First-principles data

When monoclinic potassium calcium cadmium sulfide K2CaCd2S4 in C2/m, no. 12 is calculated with r2SCAN+rVV10, the hole mass (at 2° from c) is 0.40 m_e, the hole mass (along b) is 5.1 m_e and the hole mass (at 2° from the normal to the bc plane) is 5.7 m_e. When monoclinic ZrBr2Cl2 in P2/c, no. 13 is calculated with r2SCAN+rVV10, the hole mass (at 8° from [101]) is 0.61 m_e, the hole mass (at 9° from [10−1]) is 3.0 m_e and the hole mass (along b) is 19 m_e. When monoclinic ThBr3Cl in C2/m, no. 12 is calculated with r2SCAN+rVV10, the hole mass (at 19° from a) is 0.99 m_e, the hole mass (along b) is 1.2 m_e and the hole mass (at 19° from the normal to the ab plane) is 4.4 m_e. When TlAgPuS3 in Cmcm is calculated with r2SCAN, the hole mass (along b) is 1.4 m_e, the hole mass (along c) is 1.6 m_e and the hole mass (along a) is 2.1 m_e. We ran r2SCAN on orthorhombic Li8P2Se in Immm, no. 71 and found that its hole mass (along a) is 0.30 m_e, its hole mass (along b) is 1.0 m_e and its hole mass (along c) is 11 m_e. When orthorhombic sodium gold neptunium telluride NaAuNpTe3 in Cmcm, no. 63 is calculated with r2SCAN+rVV10, the hole mass (along a) is 0.55 m_e, the hole mass (along c) is 2.4 m_e and the hole mass (along b) is 30 m_e. We ran r2SCAN on trigonal BaPdSeO6 in P312, no. 149 and found that its hole mass (in the ab plane) is 3.4 m_e and its hole mass (along c) is 6.5 m_e. When tetragonal lanthanum molybdenum oxide La2Mo2O7 in I41/a, no. 88 is calculated with r2SCAN+U, the hole mass (in the ab plane) is 1.5 m_e and the hole mass (along c) is 3.9 m_e.